Computed values

[HSE12s] Ti2Ni2Ga (space group P4/mbm): calculated electronic band gap = 0.0 eV
[HSE06] Ta2VFe (space group P4/mmm), (110) surface, 4.3 Å film: calculated electronic band gap = 0.0 eV
[HSE06] Pd2AuSi4 (space group R-3m), (10-11)-oriented surface, 10.0 Å slab: calculated electronic band gap = 0.0 eV
[PBEsol] MoSi2-type Au2Al (space group I4/mmm), (100) surface, 11.7 Å film: calculated electronic band gap = 0.0 eV; vs observed: bulk Au2Al (phase not stated): band gap 0 eV (metallic, no gap)
[r2SCAN] OsGa2 (space group Fddd), (001)-oriented surface, 6.5 Å slab: calculated electronic band gap = 0.0 eV
[HSE06] MgHg3ZnTe5 (space group R3m): calculated electronic band gap = 0.6 eV
[HSE06] Hf6GaP2 (space group P-62m), (10-10)-oriented surface, 12.3 Å slab: calculated electronic band gap = 0.0 eV
[HSE06] CdHg3Se2S2 (space group Cmm2): calculated electronic band gap = 0.5 eV